rev-vdW-DF2 run on PbAs (space group C2/m), -4.5% uniaxial strain along [001] finished: density of electronic states g(E) within roughly 0.4 eV on either side of the Fermi level = 0.262 states/eV per atom, uniaxial stress (tension positive) = -2.806 GPa